Computed values

Measurements on Ni3 Sn4 (C2/m) find a band gap of 0 eV (metallic, no gap).
Task: estimate the GAM result for Ni3 Sn4 (space group C2/m).
Answer: theoretical Eg 0.00 eV

Task: estimate the DFT (r2SCAN) result for Br1 Ca1 H1 O1 (space group P6_3mc).
Answer: lowest optical-branch frequency at the BZ center (negative for an imaginary mode) 53.35 1/cm, direction-averaged optical dielectric constant 3.040, mean long-wavelength refractive index 1.744 and extraordinary minus ordinary refractive index -0.010

Task: estimate the DFT-PBEsol result for Nb4 Ru1 (space group I4/m).
Answer: bulk modulus B0 212 GPa

Task: estimate the DFT-PBEsol result for ordered TiIn0.5Ga0.5 (space group P4/mmm).
Answer: mean atomic volume 16.8 Å^3/atom

Q: What does DFT-PBEsol give for Au2 Ba1 In1 Sn1 (space group I-4m2)?
A: The ρλ perpendicular to the c-axis is 11.93 10⁻¹⁶ Ω m², the ρλ figure of merit for c-axis transport is 30.08 10⁻¹⁶ Ω m², the polycrystalline Poisson's ratio ν (Hill average) is 0.347, the longitudinal wave velocity of the polycrystalline aggregate is 3.120 km s⁻¹, the transverse acoustic velocity vT in polycrystalline form is 1.509 km s⁻¹ and the ΘD (elastic) is 171.5 K.

Task: estimate the DFT (r2SCAN) result for Zr2W3Al (space group R-3m).
Answer: bulk resistivity at room temperature 29.1 micro-ohm cm

Task: estimate the r2SCAN+D3(BJ) result for LiHgBr3 (space group C2/m) (+0.5% biaxial strain in the (001) plane).
Answer: maximum first-shell bond length around lithium 2.754 Å and εzz (z normal to the (001) plane) -0.369 %

Q: What does DFT (r2SCAN) give for La4 N3 (space group I4/mmm)?
A: The formation energy per atom is -1.30 eV atom⁻¹.

Task: estimate the hybrid DFT (HSE06) result for ordered Hf0.5Zr0.5O2 (space group P2/c).
Answer: theoretical Eg 5.79 eV

Task: estimate the DFT (r2SCAN) result for Cl4 Fr2 I1 Nb1 Se1 (space group I4mm).
Answer: mean atomic volume 36.3 Å^3/atom

Q: What does DFT-PBEsol give for Ba2 Ir1 O6 Zn1 (space group Fm-3m) (at 12 gigapascals) (remark: not the ground state)?
A: The DOS within ~0.2 eV of EF is 0.445 states/eV per atom, the degree of spin polarisation around EF is 27.90 % and the maximum atom-resolved spin moment is 0.997 μ_B.

Task: estimate the AM05 result for ZnCd3C4N8 (space group R-3m) (remark: doubtful: it includes the strain energy of another functional's geometry).
Answer: formation energy per atom 0.09 eV atom⁻¹

Q: What does PBEsol+D3(BJ) give for Cd1 In2 Se4 (space group I4/m)?
A: The mean atomic volume is 25.9 Å^3/atom.

Task: estimate the DFT (r2SCAN) result for Ag2CdTiSe2Te2 (space group Fmm2).
Answer: electron effective mass m* 0.90 m_0

Task: estimate the DFT (r2SCAN) result for Ag1 F6 Li1 Pb1 (space group P312).
Answer: density ρ 5.692 g cm⁻³, mean nearest-neighbour (NN) spacing 2.133 Å, a 5.652 Å, c-axis lattice parameter 4.597 Å and average Li-site bond length (6 nearest neighbors) 2.150 Å

Task: estimate the hybrid DFT (HSE06) result for In3 Ru1 (space group P4_2/mnm).
Answer: theoretical min. direct gap 1.093 eV

Task: estimate the DFT (r2SCAN) result for Rh2Sn3Pb (space group Fmm2) (at 3 GPa).
Answer: a 5.726 Å, b-axis lattice constant 9.201 Å, c-axis lattice parameter 9.032 Å, density ρ 10.73 g cm⁻³, mean nearest-neighbour (NN) spacing 2.786 Å and shortest bond length from Sn to its first coordination sphere 2.769 Å

Q: What does DFT (r2SCAN) give for In1 O6 Y1 Zn3 (space group R3m) (at the lattice parameters of ScZn3InO6) (remark: doubtful)?
A: The direction-averaged optical dielectric constant is 4.346 and the mean long-wavelength refractive index is 2.085.

Q: What does PET-MAD-S 1.6 (machine-learned potential) give for Ag1 Cu2 Pd6 Zn3 (space group P-1)?
A: The transverse acoustic velocity vT in polycrystalline form is 2.083 km s⁻¹ and the ΘD (elastic) is 288.0 K.

Task: estimate the DFT-PBEsol result for Rh3 Ta4 (space group P6/mmm).
Answer: lowest optical-branch frequency at the BZ center (negative for an imaginary mode) 83.10 1/cm, ab-plane electron-phonon resistivity at 300 K 44.68 micro-ohm cm, c-axis resistivity due to electron-phonon scattering at 300 K 25.88 micro-ohm cm, electron-phonon coupling strength λ 0.540 and electron MFP at 300 K 4.400 nm

Task: estimate the HSE06+BSE result for CsLaO2 (space group P63/mmc).
Answer: n(589 nm) with excitonic effects 2.028

Q: What does DFT-PBEsol give for ordered LaZnAl2Si0.5Ge0.5 (space group Amm2)?
A: The formation energy per atom is -0.48 eV atom⁻¹.

Task: estimate the DFT (r2SCAN) result for Ga3 Ge2 Zn1 Zr3 (space group P-62m).
Answer: formation energy per atom -0.48 eV atom⁻¹

Q: What does hybrid DFT (HSE06) give for Ga5Al3Sb4As4 (space group Amm2) (-3% uniaxial strain along [100])?
A: The theoretical Eg is 0.70 eV.